First-principles data

When monoclinic Fe2Sc3Sn4 (space group #12) is calculated with r2SCAN, the smallest iron–iron separation d_min is 2.52 Å, the Fe–Sn nearest-neighbor distance is 2.63 Å, the Sc–Fe nearest-neighbor distance is 2.71 Å and the Sc–Sn nearest-neighbor distance is 2.96 Å.
We ran r²SCAN+rVV10 on triclinic CaS5Sn2 (space group #2) and found that its Sn–S nearest-neighbor distance is 2.38 Å and its Ca–S nearest-neighbor distance is 2.82 Å.
We ran r²SCAN+rVV10 on monoclinic BeCeRbSe4 (space group #11) and found that its Be–Se nearest-neighbor distance is 2.16 Å, its Ce–Se nearest-neighbor distance is 2.79 Å and its Rb–Se nearest-neighbor distance is 3.29 Å.
We ran r2SCAN on orthorhombic BPd3 (space group #62) and found that its Pd–B nearest-neighbor distance is 2.14 Å.
We ran r²SCAN+rVV10 on triclinic CdSn2F6·6H2O (space group #2) and found that its O–H nearest-neighbor distance is 0.98 Å, its H–F nearest-neighbor distance is 1.63 Å, its Sn–F nearest-neighbor distance is 2.07 Å and its Cd–O nearest-neighbor distance is 2.26 Å.
We ran r2SCAN on rhombohedral Ac6O12W (space group #148) and found that its W–O nearest-neighbor distance is 1.96 Å and its Ac–O nearest-neighbor distance is 2.42 Å.
We ran r2SCAN on orthorhombic AgSnSrZn2 (space group #44) and found that its Ag–Zn nearest-neighbor distance is 2.61 Å, its smallest zinc–zinc separation d_min is 2.62 Å, its Zn–Sn nearest-neighbor distance is 2.67 Å and its Sr–Zn nearest-neighbor distance is 3.46 Å.
We ran r2SCAN on monoclinic Au5Cr (space group #8) and found that its Cr–Au nearest-neighbor distance is 2.81 Å and its smallest gold–gold separation d_min is 2.85 Å.
We ran r²SCAN+rVV10 on rhombohedral KSSeY (space group #160) and found that its Y–S nearest-neighbor distance is 2.77 Å, its Y–Se nearest-neighbor distance is 2.86 Å and its K–S nearest-neighbor distance is 3.19 Å.
We ran r2SCAN on monoclinic FrMn5Se8 (space group #12) and found that its Mn–Se nearest-neighbor distance is 2.51 Å and its Fr–Se nearest-neighbor distance is 3.70 Å.
We ran r²SCAN+rVV10 on monoclinic BiGeLa4Se2 (space group #10) and found that its La–Ge nearest-neighbor distance is 3.08 Å, its La–Se nearest-neighbor distance is 3.09 Å and its La–Bi nearest-neighbor distance is 3.20 Å.
When rhombohedral Br6CaK2Sn (space group #146) is calculated with r²SCAN+rVV10, the Ca–Br nearest-neighbor distance is 2.86 Å, the Sn–Br nearest-neighbor distance is 2.94 Å and the K–Br nearest-neighbor distance is 3.23 Å.